Computed values

LAK on r2SCAN geometries run on a-In-Zn-O (cation ratio In:Zn = 1:1), In atom (with a share of the trapped electrons; neighbours O at 2.15, 2.26, 2.28 and 2.31 Å; nearest metal Zn at 2.63 Å; 3.48 Å from the defect) at interstitial H (charge -1; as a hydroxyl; nearest metals Zn at 2.5 Å, Zn at 2.5 Å, In at 2.6 Å, In at 2.9 Å and In at 3.1 Å) (remark: such values missed their lab check, which had only other elements; a learned potential made the glass; it may ionize in a larger cell; metals trap two of the electrons, and in HSE06 such forms are almost never as stable as charge +1; includes a lasting rearrangement of the glass) finished: nuclear quadrupole interaction constant C_Q(¹¹⁵In) = -248 MHz, EFG tensor asymmetry = 0.22
TASK on r2SCAN geometries run on ZnTe:Cu (F-43m, [Cu] = 1.1×10²¹ cm⁻³, 6.25% of the Zn sublattice), periodic dopant array, charge state q = 0, cell fixed to the undoped r2SCAN+rVV10 lattice, no SOC (remark: the same calculation in HSE06 missed its lab check) finished: absorption-edge blueshift = 0.227 eV
r2SCAN+rVV10 run on low-cristobalite SiO2(101) (single-silanol coverage: 4.9 nm⁻²), band of the torsion of OH bonded to Si (one mode per cell) at the reacting site after the step O-HfCl3* + glycol → O-HfCl2(OCH2CH2OH)* + HCl (earlier: HfCl4 binds at O-H and loses Cl as HCl), computational cell 1.6 nm² in area (remark: not checked against measurements; the product may have lower forms) finished: infrared band strength per cell for out-of-plane polarisation = 2.5 km/mol
r2SCAN on HSE06 geometries run on rock-salt MgO, Li–vacancy complex (Li_Mg–V_Mg), charge -1, spin 1, about C2v symmetry, nucleus: Mg with 6 O at 2.02 to 2.20 Å, 2.2 Å from the atom with the most spin, mean of 2 alike (remark: the isotropic part lacks core polarization) finished: ²⁵Mg isotropic hyperfine coupling constant = 2.11 MHz, ²⁵Mg axial hyperfine parameter b (A∥ = a + 2b) = -0.43 MHz
r2SCAN+rVV10//rev-vdW-DF2 run on reaction HCl* → Cl* + H* on Ni-terminated δ-Ni2Si(100) (axes b < a < c) precovered with 5.7 Cl per nm², slab area 1.05 × 10⁻¹⁴ cm² per cell (remark: the same calculation in rev-vdW-DF2 missed its lab check on clean surfaces' barriers; any barrier to entering the layer is left out) finished: transition-state level on the energy profile, with the gas-phase reactant as zero = -0.57 eV
HSE06 run on diamond-cubic Ge in Fd-3m, Co interstitial, at the measured lattice, charge +1, spin 1, about Td symmetry, nucleus: Ge with 4 Ge at 2.45 to 2.49 Å and 1 Co at 2.85 Å, 2.85 Å from the atom with the most spin, mean of 6 alike (remark: the isotropic part lacks core polarization) finished: germanium-73 hyperfine tensor eigenvalue closest to zero = -4.70 MHz, intermediate-magnitude principal value of the ⁷³Ge hyperfine tensor = -4.94 MHz, principal component of A(⁷³Ge) with the largest absolute value = -5.11 MHz
RPBE run on a Si dangling bond (backed by one Ge, one O and one Si) near the interface of SiO2 on Si0.5Ge0.5(001) strained to Si, 0.7 Å into the Si0.5Ge0.5 from interface 2, total charge 0, reaction: Si-H + H′2 → Si-H′ + HH′ (remark: one path at one site in one model; the reactants have a lower arrangement; the products have a lower arrangement; the same calculation in HSE06 missed its lab check) finished: energy difference between final and initial states, E_f − Ei = 0.08 eV
ωB97X-D3(BJ) run on transition state for conversion of BBrF2 and HF into BF3 and HBr by homogeneous vapor-phase protonolysis, reaction path with 2S+1 = 1 finished: bond-forming H···Br distance = 1.72 Å, Mayer bond order of the forming H-Br bond = 0.48